First-principles data

Pca2₁ ZrO2 with 6.25% Si on the cation sites, (111) film, -2% epitaxial strain, one Zr30Si2O64 SQS supercell by r2SCAN+rVV10 (remark: not checked against measurements; the polar phase is strongly distorted) => calculated E_g (counting any defect levels) 4.4 eV